Calculated properties

crystal  space group  case  theory  remark  result
La4AsPTe2  Pmm2  -3% biaxial strain in the (001) plane, other dimensions held  r²SCAN+SOC  -  D(E) averaged from about 0.2 eV below to about 0.2 eV above E_F 0.321 states/eV per atom
Cr5 Te4  I4/m  -  GGA-PBEsol  -  cell volume per atom 18 Å³/atom
Cd2 Pb3 S3 Se2  R-3m  keeping the Mg2Pb3S3Se2 lattice  GGA-PBEsol  -  threshold energy for strong absorption (10 per micrometer) 1.610 eV; optical reflectivity at a wavelength of 589 nm 49.11 %; RI at 589 nm 5.012; absorption index k at 589 nm 1.803; RI at 193 nm 1.167; absorption index k at 193 nm 1.688
CoPd2PtS6  R-3  -  MACE-MPA-0 (machine-learned potential)  -  E_form -0.2 eV per atom
Hf3 S8 V1  R-3m  -  AM05  -  D(E) averaged from about 0.4 eV below to about 0.4 eV above E_F 0.337 states/eV per atom; near-E_F spin polarization 71.75 %; highest spin moment of any atom 0.964 μ_B
MoSnPt3Se10  P3m1  -  MS-PBEl  doubtful: it includes the strain energy of another functional's geometry  E_form -0.3 eV per atom
CH8N4O4Se  P-1  -  r²SCAN+D3(BJ)  doubtful  reciprocal of the direction-averaged inverse hole effective mass 4.474 m0
K4 Ni1 Pd1 S4  C2/m  under biaxial strain of -2.4% in the (001) plane  optB88-vdW  -  theoretical direct band gap 0.851 eV
tin carbide  P63mc  -  GGA-PBEsol  -  cell volume per atom 16 Å³/atom
Hg6S4SeTe  P3m1  -1% uniaxial strain along [11-20]  r²SCAN  -  cell length a 4.308 Å; unit-cell parameter c 21.21 Å; volumetric mass density 7.556 g cm⁻³; mean nearest-neighbour (NN) spacing 2.598 Å; shortest Se nearest-neighbour distance 2.659 Å; largest Se–ligand distance in the first coordination shell 2.688 Å
Al1 W5  C2/m  -  EAM (force field)  -  Hill shear modulus 116.1 GPa; Hill-averaged Young's modulus 298.3 GPa; Hill-averaged Poisson ratio 0.285; isotropic aggregate V_P 4.893 km/s; isotropic aggregate V_S 2.683 km/s; Debye temperature from elastic constants 351.7 K
Cu1 Ni6 Ti5  Immm  -  HSE  -  cell volume per atom 13 Å³/atom